Computed values

Task: estimate the DFT-HSE06 result for an O vacancy holding one H (charge 0; as H on metal; the missing O was bonded to 2 In and 1 Zn; nearest metals In at 1.8 Å, In at 2.0 Å, In at 2.6 Å, Ga at 3.2 Å and Ga at 3.3 Å) in amorphous InGaZnO4 generated with a cooling rate of 270 K/ps (remark: not checked against measurements; a learned potential made the glass).
Answer: relative energy referenced to the average of the two adjacent charge states (if positive, not stable at any Fermi level) 1.14 eV

Q: What does DFT-HSE06 give for an O vacancy (charge +1; the missing O was bonded to 1 In, 1 Ga and 1 Zn; nearest metals Ga at 2.0 Å, Zn at 2.0 Å, In at 2.9 Å, Ga at 3.1 Å and Ga at 3.2 Å) in amorphous phase of In-Ga-Zn-O with 1:2:1 cation stoichiometry (remark: not checked against measurements; a learned potential made the glass)?
A: The relative energy referenced to the average of the two adjacent charge states (if positive, not stable at any Fermi level) is 0.42 eV.